First-principles data

## tetragonal CaRhP (space group I4₁md)
DFT (r2SCAN) results
principal component of the electric field gradient at the calcium site: -0.75 ×10²¹ V/m²
asymmetry parameter of the electric field gradient at Ca: 0.91
unsigned quadrupole coupling constant (QCC) of Ca: 0.740 MHz
highest Ca NQR frequency: 0.145 MHz
principal component of the electric field gradient at the rhodium site: -6.87 ×10²¹ V/m²
asymmetry parameter of the electric field gradient at Rh: 0.16